Simulation summary

DFT (PBEsol) predicts that a neutral missing Cu atom (V_Cu) in tetragonal TiRhCu2 [#123] (32-atom cell, chemical potentials of the pure elements) has a formation energy of 1.2 eV.
rVV10 predicts that a neutral missing Se atom (V_Se) (next to 2 Ti and 1 Zr) in monoclinic Zr2TiSn2Se10 [#12] (30-atom cell, chemical potentials of the pure elements) has a formation energy of 1.9 eV.
DFT (r2SCAN) predicts that a neutral Sb antisite on the Ga site (Sb_Ga) (site 1 of 3) in monoclinic InGa3Al2Sb6 [#5] (36-atom cell, chemical potentials of the pure elements) has a formation energy of 1.9 eV.
rVV10 gives a neutral missing Te atom (V_Te) in monoclinic Hf3TiSe6Te2 [#10] (24-atom cell, chemical potentials of the pure elements) a formation energy of 2.8 eV.